Computed values

| Formula | Space group | Case | Functional | Remark | Electron affinity [eV] |
|---|---|---|---|---|---|
| Dy2O2(SO4) | C2/c | (310) surface, ending in O over 4 O, from the bulk band edges | DFT-r2SCAN | 4f levels left out | 1.4 |
| Ag2TeSeS2 | Cc | (11-1) surface, ending in 0.5 Ag (out of AgSe) over S, from the bulk band edges | r²SCAN+rVV10 | - | 4.2 |
| orthorhombic ruthenium ditelluride | - | (101) slab, outermost layer Te, subsurface Ru, from the bulk band edges | DFT-HSE06 | - | 3.8 |
| monoclinic SrTi(PO4)2 | C2/m | (001) slab, outermost layer a half-occupied layer of Sr, subsurface O, from the bulk band edges | DFT-r2SCAN | - | 1.7 |